1. BN on the Al/Ni-terminated (110) surface of NiAl: rev-vdW-DF2 shortest adsorbate-to-substrate B–Ni bond distance 1.96 Å, shortest adsorbate-to-substrate B–Al bond distance 2.22 Å, shortest adsorbate-to-substrate N–Al bond distance 1.99 Å, shortest adsorbate-to-substrate N–Ni bond distance 2.00 Å, d(B–N) in the adsorbate 1.38 Å